Calculated properties

crystal; space group; system; method; remark; top zone-centre optical mode [cm^-1]
RbNa2AgO2; Pnnm; -; MACE-MPA-0 (machine-learned potential); without LO-TO splitting; 526
Ti3Sn; Pm-3m, no. 221; +1.6% biaxial strain in the (001) plane, other dimensions held; BEEF-vdW; without LO-TO splitting; 233